{"formula": "hydroxylated α-cristobalite SiO₂(101) (single silanols, 4.9 OH/nm²)", "case": "band of the Si-O stretch of O bonded to Mo and Si (mixed with the Mo-O stretch of O bonded to Mo and Si; one mode per cell) at the reacting site after the step O-MoCl4* + BEt3 → O-MoEtCl3* + BEt2Cl (earlier: MoCl5 binds at O-H and loses Cl as HCl), 1.6 nm² cell", "xc": "DFT-PBEsol", "remark": "the product may have lower forms", "mean length of the stretching bonds [Å]": 1.659}
{"formula": "bare molybdenum (110) substrate", "case": "band of the C-O stretch of O bonded to C and two Mo (the lower in wavenumber of 2 such; one mode per cell) at the reacting site after the step CoCp(CO)2 → Co(C5H5)(CO)* + CO*, 1.1 nm² cell", "xc": "r²SCAN+rVV10", "remark": "the product may have lower forms", "mean length of the stretching bonds [Å]": 1.339, "Cartesian force constant between the bond's two atoms (along the bond) [eV/Å²]": 26.7}